Task: estimate the HSE06 result for the (110) surface of tetragonal InCu2O4 [I41/a, no. 88] (top layer O, then 2 Cu, from the bulk band edges).
Answer: IP 7.51 eV